{"formula": "PdSi2Ti", "sg": "Pmn21", "case": "(100) face, 5.9 Å thick film", "xc": "MACE-MPA-0 (machine-learned potential)", "E_surf [J/m²]": 1.3}
{"formula": "CaBe2Ge2", "sg": "P4/nmm", "case": "(100) surface, 4.0 Å film", "xc": "SevenNet-0 (machine-learned potential)", "E_surf [J/m²]": 0.8}
{"formula": "SrCaTi2O6", "sg": "I-42m", "case": "(100) surface, 5.5 Å film", "xc": "MACE-MPA-0 (machine-learned potential)", "E_surf [J/m²]": 0.8}
{"formula": "quartz (O2Si)", "sg": "P3121", "case": "(0001) face, 5.5 Å thick film", "xc": "GGA-PBEsol", "E_surf [J/m²]": 2.4, "measured": "O2Si (quartz, P3121): mean surface energy 0.78 J/m² (powder)"}
{"formula": "NbIr3", "sg": "Pm-3m", "case": "(111) surface, 6.8 Å film", "xc": "PW91", "remark": "doubtful: it includes the strain energy of another functional's geometry", "E_surf [J/m²]": 2.8}
{"formula": "MoPt2-type Ni2V", "case": "(010) face, 7.0 Å thick film", "xc": "MEAM (force field)", "E_surf [J/m²]": 2.5}
{"formula": "AlZn", "sg": "R-3m", "case": "(11-20) face, 4.3 Å thick film", "xc": "WC", "remark": "doubtful: it includes the strain energy of another functional's geometry", "E_surf [J/m²]": 1.3}
{"formula": "rock-salt SeSn", "case": "(001) face, 6.0 Å thick film", "xc": "WC", "remark": "doubtful: it includes the strain energy of another functional's geometry", "E_surf [J/m²]": 0.2}